Computed values

According to HSE06, F on O's site in rutile TiO2 [P42/mnm] (charge 0, spin 1/2, about Cs symmetry, nucleus: Ti with 6 O at 1.92 to 2.00 Å, 3.5 Å from the atom with the most spin) (remark: not checked against measurements) has a C_Q(⁴⁷Ti) of -13.5 MHz and a quadrupolar asymmetry parameter η_Q of 0.64.